{"formula": "gadolinium osmium bromide (Gd4OsBr4)", "sg": "C2/c, no. 15", "xc": "r2SCAN+rVV10 shifted to the HSE06 gap", "calculated onset–gap separation (E_onset − E_gap) [eV]": 0.18, "threshold energy for direct absorption of 10 per micrometer [eV]": 1.64, "absorption coefficient at 589 nm from direct transitions [per μm]": 23, "η_max of an ideal 0.5 μm thick solar cell (direct transitions only) [%]": 22.9}
{"formula": "Hg2PaF6", "sg": "P-31m", "xc": "r2SCAN", "interband contribution to ε_2 at 3 eV": 1.9, "interband contribution to ε_2 at 5 eV": 0.61}
{"formula": "GaPSeS3", "sg": "P1", "xc": "r2SCAN", "C45 [GPa]": 0.3, "C46 [GPa]": 1.4, "C56 [GPa]": 0.8}
{"formula": "ZrNiZn2", "sg": "Cmcm", "xc": "r2SCAN", "hyperbolic window width [eV]": 0.00, "mean interband ε″ (800–2500 nm)": 36}
{"formula": "MoRb2OBr5", "sg": "I4mm, no. 107", "xc": "r2SCAN+U+rVV10", "magnetization M [Bohr magnetons per atom]": 0.00}
{"formula": "Mg-Pd-Cu-Au compound Mg4Pd2CuAu", "sg": "R-3m, no. 166", "xc": "r2SCAN", "mean Bader basin volume V_Bader of Mg [Å^3]": 5.6, "mean Bader basin volume V_Bader of Pd [Å^3]": 27.2, "mean Bader basin volume V_Bader of Cu [Å^3]": 22.1, "mean Bader basin volume V_Bader of Au [Å^3]": 29.3}
{"formula": "melilite-type Be2LiNa2F7", "xc": "GW (G₀W₀@r2SCAN)", "calculated band gap [eV]": 12.73}
{"formula": "PuHfF7", "sg": "P21", "xc": "r2SCAN+U", "magnetization M [Bohr magnetons per atom]": 0.56}
{"formula": "sodium gallium protactinium chloride (NaGa2PaCl8)", "sg": "P2/m, no. 10", "xc": "r2SCAN+rVV10", "effective density of states for holes at T = 300 K [per cm³]": 1.6e+20, "energy separation ΔE to the next valence band [eV]": 0.33}
{"formula": "Sr-Ni-Pt-Sn compound Sr2NiPt4Sn3", "sg": "P-4m2, no. 115", "xc": "r2SCAN", "mean atomic volume [Å3/atom]": 22.0}
{"formula": "lithium silver chloride (LiAgCl4)", "sg": "C2/c, no. 15", "xc": "HSE06", "calculated smallest direct gap [eV]": 1.79, "calculated band-gap energy (incl. SOC) [eV]": 1.66}
{"formula": "Sc-In compound ScIn4", "sg": "I4/m, no. 87", "xc": "r2SCAN", "absolute value of eQV_zz/h at the indium nucleus [MHz]": 185, "highest NQR transition frequency for In [MHz]": 30.1}